DFT results

Task: estimate the r²SCAN molecular dynamics result for one impact of a neutral 5 eV O atom on rearranged form of amorphous Si3N4 with NH2 and NH (incident along the normal, on a line that passes 1.12 Å from N 4.2 Å below the top and 0.41 Å from Si 5.2 Å below the top, slab at 0 K, depths below the host's highest atom, negative above it) (remark: the total energy wasn't well conserved; one trajectory, not a mean; a learned potential made the glass).
Answer: E_kin,proj(t = 48.8 fs) 5.71 eV, E_kin,proj(t = 56.3 fs) 5.12 eV, E_kin,proj(t = 63.2 fs) 2.53 eV, E_kin,proj(t = 67.4 fs) 2.07 eV, E_kin,proj(t = 121.4 fs) 0.01 eV and E_kin,proj(t = 193.4 fs) 0.10 eV

Q: What does r²SCAN molecular dynamics give for one impact of a neutral 5 eV H atom on bare monoclinic HfO2(-111) (incident along the normal, on a line that passes 0.80 Å from O 1.2 Å below the top and 1.59 Å from Hf 1.2 Å below the top, slab at 0 K, at the moment of the greatest force on the projectile) (remark: the total energy wasn't well conserved; one trajectory, not a mean)?
A: The projectile's kinetic energy is 0.42 eV.

Task: estimate the r²SCAN molecular dynamics result for one impact of a neutral 50 eV Ar atom on bare TiN(100) (incident along the normal, aimed at a point 0.1 Å from the highest atom, which is N, on a line that passes 0.10 Å from N at the top and 0.10 Å from Ti 2.2 Å below the top, slab at 0 K, depths below the host's highest atom, negative above it) (remark: one trajectory, not a mean).
Answer: E_kin,proj(t = 0.8 fs) 50.02 eV, E_kin,proj(t = 5 fs) 49.86 eV, E_kin,proj(t = 9.2 fs) 48.67 eV, E_kin,proj(t = 13.5 fs) 42.12 eV, E_kin,proj(t = 18.4 fs) 28.53 eV and E_kin,proj(t = 20.7 fs) 20.45 eV

Task: estimate the r²SCAN molecular dynamics result for one impact of a neutral 25 eV Ar atom on Si(111), with one H on each top Si atom, after 5.2 exchanges per nm² of H for Br (incident along the normal, aimed at a point 0.1 Å from the highest Si atom, on a line that passes 0.11 Å from H 1.5 Å above the top and 0.10 Å from Si at the top, slab at 0 K, depths below the host's highest atom, negative above it) (remark: one trajectory, not a mean).
Answer: E_kin,proj(t = 35.3 fs) 8.55 eV, E_kin,proj(t = 47.2 fs) 3.13 eV, E_kin,proj(t = 154.3 fs) 0.14 eV, E_kin,proj(t = 260.7 fs) 1.59 eV, E_kin,proj(t = 300.9 fs) 2.18 eV and E_kin,proj(t = 357 fs) 2.21 eV

Task: estimate the r²SCAN molecular dynamics result for one impact of a neutral 25 eV F atom on freestanding graphene (normally incident, aimed 1.10 Å from one top-layer C atom and 1.11 Å from another, substrate temperature 0 K, depths relative to the highest substrate atom, negative above it) (remark: one trajectory, not a mean).
Answer: E_kin,proj(t = 0.6 fs) 26.36 eV, E_kin,proj(t = 4.4 fs) 26.47 eV, E_kin,proj(t = 8.2 fs) 24.78 eV, E_kin,proj(t = 12.9 fs) 15.30 eV, E_kin,proj(t = 14.8 fs) 9.91 eV and E_kin,proj(t = 21.4 fs) 1.58 eV